{"formula": "Ti4TaNb3Ru8", "sg": "R-3m", "xc": "MACE-MPA-0 (machine-learned potential)", "elastic constant C44 [GPa]": 45.39, "Poisson's ratio (Hill average)": 0.388}
{"formula": "TaWAu", "sg": "P4/nmm", "case": "(100) surface, 8.2 Å thick layer", "xc": "LDA", "work function [eV]": 4.56}